Simulation summary

* InGa3Al2N6 (Cm), neutral N vacancy (next to 1 Al and 3 Ga), 24-atom cell: DFT (PBE) mean outward relaxation of the nearest neighbours around the defect -0.018 angstrom, maximum host-atom displacement 0.088 angstrom
* SrPbF4 (R-3m, rhombohedral): GLLB-SC computed bandgap energy 7.90 eV